We ran r2SCAN+rVV10 on tetragonal NaHf₈Cu₄Si₈As₄Te₂Se₂Cl [I4/mmm] and found that its mass density is 8.24 g cm⁻³, its formation energy with respect to competing phases is 19 meV atom⁻¹, its E_coh per atom is 5.30 eV per atom and its total DOS at the Fermi energy is 0.15 per eV per atom.
We ran r2SCAN meta-GGA on CsRu3O6 [P21/m] and found that its mass density is 5.32 g cm⁻³, its formation energy with respect to competing phases is 38 meV atom⁻¹, its E_coh per atom is 4.87 eV per atom and its total DOS at the Fermi energy is 0.36 per eV per atom.
When trigonal Hf₄Hg₃PbN₂ [P3̄m1] is calculated with r2SCAN meta-GGA, the mass density is 14.26 g cm⁻³, the E_coh per atom is 4.72 eV per atom and the total DOS at the Fermi energy is 0.424 per eV per atom.
When rhombohedral LiMnSc₃HfTe₈ [R3m] is calculated with r2SCAN meta-GGA, the mass density is 5.37 g cm⁻³, the formation energy with respect to competing phases is 21 meV atom⁻¹ and the E_coh per atom is 4.15 eV per atom.